## Au5Cu (Cmmm)
r2SCAN+D3(BJ)-ATM results
E_f: -0.01 eV/atom

## YSc4N5 (C2/m)
DFT (PBEsol) results
bulk modulus B: 202 GPa

## Sr2Ca3LaTe6 (C2/m), neutral La on the Sr site, 36-atom cell, chemical potentials of the pure elements
r2SCAN meta-GGA results
E_form: 0.61 eV

## NiAs-type AlP (P63/mmc)
HSE06 hybrid DFT results
near-Fermi-level density of states (DOS, window half-width ≈ 0.4 eV): 0.099 states/eV per atom

## Na2Pd3O4 (Immm), Ga substituting for Pd (site 2 of 2), 1 in 12
HSE12 results
remark: doubtful
total magnetic moment per cell: 0.500 μB
largest on-site spin moment: 0.376 μB

## Ta10Nb3 (P-1), neutral Ta vacancy (next to 8 Ta), 26-atom host supercell
r2SCAN+SOC results
near-Fermi-level density of states (DOS, window half-width ≈ 0.4 eV): 1.207 states/eV per atom

## Nb3Rh7 (P-1), neutral N interstitial defect, 30-atom host supercell
DFT (PBEsol) results
near-Fermi-level density of states (DOS, window half-width ≈ 0.4 eV): 0.664 states/eV per atom

## Hf3Ge (P1), neutral Hf vacancy (next to 3 Ge and 10 Hf), 32-atom cell
r2SCAN meta-GGA results
near-Fermi-level density of states (DOS, window half-width ≈ 0.4 eV): 0.822 states/eV per atom

## GaAl4P4As (Cm)
HSEsol results
calculated bandgap energy: 2.08 eV

## Ti3Co2Al (P4/mmm), (110)-oriented surface, 4.0-Å-thick slab
DFT (PBEsol) results
near-Fermi-level density of states (DOS, window half-width ≈ 0.2 eV): 1.101 states/eV per atom
largest on-site spin moment: 0.000 μB

## Ca5Ag (C2/m), (010)-oriented surface, 7.7-Å-thick slab
HSE06 hybrid DFT results
calculated bandgap energy: 0.00 eV

## SnPt2S2Se4 (C2/m), neutral Pt on the S site, 27-atom host supercell
r2SCAN+rVV10 results
mean outward displacement of first-shell atoms from the defect site: -0.114 Å
largest atomic shift in the host crystal: 0.173 Å

## Ti3Ni3GeSi2 (P-62m), (10-10)-oriented surface, 21.0-Å-thick slab
HSEsol results
near-Fermi-level density of states (DOS, window half-width ≈ 0.2 eV): 0.344 states/eV per atom

## FeCoPt (P-6m2), (11-20) surface, 8.2 Å film
AM05 results
vacuum work function: 4.75 eV

## HfZrN2 (P-6m2), (11-20)-oriented surface, 4.7-Å-thick slab
r2SCAN meta-GGA results
near-Fermi-level density of states (DOS, window half-width ≈ 0.2 eV): 0.636 states/eV per atom

## Cd6ZnSe3Te4 (P1), neutral Cd vacancy (site 3 of 6), 28-atom cell, chemical potentials of the pure elements
DFT (PBEsol) results
E_form: 2.87 eV

## In5As2Sb3 (Cm)
DFT (PBEsol) results
frequency of the lowest Γ-point optical mode (negative values denote imaginary frequencies): 35.96 cm⁻¹

## Ta4Al2CN (P-3m1), P substituting for N, 1 in 4
DFT-LDA results
remark: doubtful: it includes the strain energy of another functional's geometry
ΔE_sub: 3.36 eV

## Be2Cd2Zn3S7 (Cm), In substitutional on Cd (site 2 of 2), 1 in every 6 substituted
optB88-vdW results
remark: doubtful: the moment doesn't fit the electron count, so bands are partly filled on this k-mesh
total magnetic moment per cell: 0.890 μB
largest on-site spin moment: 0.228 μB

## Ga5As4Sb (I-4m2), neutral Ga on the As site (site 2 of 2), 30-atom host supercell
r2SCAN meta-GGA results
mean outward displacement of first-shell atoms from the defect site: -0.029 Å
largest atomic shift in the host crystal: 0.071 Å

## Ti2NiPtAl10 (I4/mmm)
MS-PBEl results
near-Fermi-level density of states (DOS, window half-width ≈ 0.4 eV): 0.464 states/eV per atom

## Sc8C3NS3 (R-3m), neutral interstitial S, 30-atom host supercell
mBEEF results
near-Fermi-level density of states (DOS, window half-width ≈ 0.4 eV): 0.212 states/eV per atom

## TaNb7 (I4/mmm), neutral Nb vacancy (site 1 of 3), 32-atom host supercell
GAM results
near-Fermi-level density of states (DOS, window half-width ≈ 0.4 eV): 1.412 states/eV per atom

## BeCN2 (I-42d), Ge substitutional on N, 1 in every 24 substituted
r2SCAN+rVV10 results
total magnetic moment per cell: 1 μB
largest on-site spin moment: 0.080 μB